First-principles data

| Compound | Space group | System | Method | Remark | Result |
|---|---|---|---|---|---|
| rock-salt SSr | - | (001) surface, 17.9 Å film | HSE06 | - | valence band maximum below the vacuum level 5.17 eV |
| trigonal Co3Cu4Ni | #156 | - | r²SCAN | - | formation energy 0.09 eV atom⁻¹ |
| tetragonal Ge6Ir4Y | #121 | (100) surface, 9.9 Å film | HISS | - | density of states within about 0.2 eV of the Fermi energy 0.252 states/eV per atom |
| Y2Ir4RhB4 | Fmmm | - | BLYP | doubtful: it includes the strain energy of another functional's geometry | formation energy -0.74 eV atom⁻¹ |
| hexagonal B4C4Li3Na | #187 | - | r²SCAN | - | bulk modulus B0 153 GPa |
| Mg2Pd2Ga3 | - | (001) film, about 12 Å thick (on the ordered crystal's own axes), with In for the outermost Ga | SCAN+rVV10 | - | density of states within about 0.2 eV of the Fermi energy 0.438 states/eV per atom |
| trigonal Hg2Mg3Te6Zn | #156 | gallium replacing magnesium (site 3 of 3), 1 in 9 | r²SCAN | - | lattice parameter a 4.571 Å; lattice parameter c 22.24 Å; average of the 4 shortest interatomic distances from the doping site 2.766 Å; change in cell volume per atom 0.237 % |
| orthorhombic Ba2O3Sr | #71 | bromine replacing oxygen (site 2 of 2), 16.7% Br | r²SCAN | - | lattice parameter a 3.903 Å; cell parameter along the b axis 5.622 Å; lattice parameter c 12.08 Å; average of the 6 shortest interatomic distances from the doping site 3.103 Å; change in cell volume per atom 11.02 % |
| monoclinic HfSeTe | #8 | ultrathin sheet, 2 layers | r²SCAN | doubtful: the gap is so narrow that the bands may be crossed or inverted | computed lowest direct bandgap 0.153 eV |
| orthorhombic Ga3Pt4SiY2 | #21 | indium replacing gallium (4-fold site), 1 in 9 | HSE12s | - | density of states within about 0.4 eV of the Fermi energy 0.326 states/eV per atom |
| trigonal Ag2Mg6Pt | #164 | (10-11) surface, 3.7 Å film | r²SCAN | doubtful | density of states within about 0.2 eV of the Fermi energy 0.462 states/eV per atom |
| Zr4Sb2AsP | P-3m1 | neutral As vacancy, 32-atom cell, from the pure elements | PBEsol | - | defect formation enthalpy ΔHf 4.27 eV |